Calculated properties

Crystal, Symmetry, System, Functional, Result
Fe2 Ni1, I4/mmm, Fmmm input geometry, MEAM (force field), ΔE relative to I4/mmm 0.00 meV/atom
S3 Te1 Zn4, Cm, "biaxial ε∥ = -2%, (001) plane", DFT (r2SCAN), total energy per atom referenced to zero strain 6.691 meV/atom; avg. in-plane stress (+ = tension) -2.435 GPa
Ge1 Si3 Sn2, Imm2, "biaxial ε∥ = +1.5%, (001) plane", DFT (PBEsol), longest Ge–X distance (X = first-shell neighbor) 2.620 angstrom; relative change in the (001) interplanar spacing -1.333 %
NbPtS2Se2, C2/m, -, rVV10, N(E) within ~0.2 eV of EF 0.589 states/eV per atom